Calculated properties

| formula | symmetry | system | theory | remark | result |
|---|---|---|---|---|---|
| (100)-oriented HgP2 surface | Pna21 | film thickness 4.9 Å | r2SCAN | - | CBM depth below vacuum 3.58 eV |
| InAsS3 | - | 2D sheet | LDA | - | ionisation energy 5.94 eV |
| Al2Se3 | P3m1 | sheet, 2 layers | r²SCAN+D3(BJ) | doubtful | ionisation energy 6.84 eV |
| PoSbBr | P3m1 | 2D sheet, 3-layer | rVV10 | doubtful | electron work function 6.57 eV |